{"formula": "CdN6", "sg": "C2", "case": "at 5 GPa", "xc": "DD-r²SCANH", "computed smallest direct gap [eV]": 3.836}
{"formula": "Y2PtTe", "sg": "R3m", "xc": "DFT-PBEsol", "resistivity times mean free path, ρλ (mean over directions) [10⁻¹⁶ Ω m²]": 49.55, "resistivity times mean free path, ρλ (in the basal plane) [10⁻¹⁶ Ω m²]": 45.74, "resistivity times mean free path, ρλ (along c) [10⁻¹⁶ Ω m²]": 59.45, "Poisson's ratio (Hill average)": 0.303, "longitudinal speed of sound in a polycrystal [km/s]": 3.872, "transverse speed of sound in a polycrystal [km/s]": 2.059}